Calculated properties

1. Ba2CaWS6 (I4/m), under biaxial strain of +2% in the (100) plane: DFT-PBEsol computed direct gap E_g,dir 0.348 eV